Simulation summary

Formula; Functional; Remark; Mean Born charge (Al) [e]; Mean Born charge (O) [e]; Mean Born charge (Zr) [e]
a-(ZrO2)0.87(Al2O3)0.13; r2SCAN+rVV10; a learned potential made the glass; 3.02; -2.45; 5.10